{"formula": "CuInSn2O6", "sg": "R3", "case": "+2% uniaxial strain along [11-20], other dimensions held", "xc": "r2SCAN", "elastic strain energy [meV per atom]": 3.938, "axial stress under uniaxial loading (tensile positive) [GPa]": 5.470}
{"formula": "Ga2BAs2Sb", "sg": "P3m1, No. 156", "xc": "r2SCAN", "V/N [A^3/atom]": 21.4}
{"formula": "CoNi3", "sg": "Pmmn, No. 59", "xc": "PBEsol", "V/N [A^3/atom]": 10.4}
{"formula": "nickel trifluoride", "sg": "Pm-3m, No. 221", "case": "on the lattice of TiF3", "xc": "MACE-MPA-0 (machine-learned potential)", "remark": "doubtful: a control may not isolate what it is meant to, or may not be quite as described", "VRH shear modulus G [GPa]": 36.19, "isotropic Young's modulus in the Voigt–Reuss–Hill (VRH) scheme [GPa]": 85.71, "elastic stiffness constant C11 [GPa]": 115.8, "elastic stiffness constant C12 [GPa]": 9.91, "elastic stiffness constant C44 [GPa]": 27.93}
{"formula": "CsCl-type cobalt monosilicide", "xc": "HSEsol", "calculated band-gap energy [eV]": 0.00}
{"formula": "MgZn2Cl6", "sg": "C2/m, No. 12", "case": "-1.5% biaxial strain in the (001) plane", "xc": "r2SCAN+rVV10", "V/N [A^3/atom]": 21.0}
{"formula": "HgMgSeTe", "sg": "R3m", "xc": "PET-OMat-S (machine-learned potential)", "wavenumber of the lowest-lying optical phonon at the Brillouin zone centre (negative if imaginary) [1/cm]": 24.34}
{"formula": "NaNbS2", "sg": "P-6m2", "xc": "MGGAC", "calculated band-gap energy [eV]": 0.80}
{"formula": "Sc5Ag4Li", "sg": "P4/mmm, No. 123", "xc": "r2SCAN", "V/N [A^3/atom]": 20.1}
{"formula": "NbW3Se6Te2", "sg": "P-6m2, No. 187", "xc": "HSE06+D3(BJ)", "remark": "doubtful: it includes the strain energy of another functional's geometry", "formation energy per atom [eV per atom]": -0.54}
{"formula": "BaK2GeSSe3", "sg": "P1, No. 1", "xc": "LDA", "remark": "doubtful: it includes the strain energy of another functional's geometry", "formation energy per atom [eV per atom]": -1.18}
{"formula": "Zr4PSe5", "sg": "C2/m", "case": "+0.8% biaxial strain in the (001) plane", "xc": "PET-OMat-S (machine-learned potential)", "V/N [A^3/atom]": 23.6}